| Crystal | Space group | Theory | Hole density-of-states effective mass [m₀] | N_V (300 K) [cm^-3] | E(VB) − E(VB−1) in the spin channel of the valence-band maximum [eV] |
|---|---|---|---|---|---|
| In₂TaBr₆ | P1̄ | r²SCAN+rVV10 | 4.0 | 2e+20 | 1.47 |